{"compound": "SrPtZn2Ga intermetallic", "space_group": "Imm2, No. 44", "method": "r2SCAN", "energy of formation [eV per atom]": -0.58}
{"compound": "Cs2SiCl6", "space_group": "Fm-3m, No. 225", "method": "r2SCAN", "energy of formation [eV per atom]": -1.79}